Simulation summary

When an O atom (bonded to 1 In and 2 Ga at 1.84 to 2.20 Å) in amorphous phase of InGaZnO₄ (3 K/ps quench) (defect-free quenched configuration #2) is calculated with HSE06 on r²SCAN geometries (remark: such values missed their lab check; a learned potential made the glass), the ¹⁷O quadrupole coupling C_Q (eQV_zz/h) is 4.92 MHz.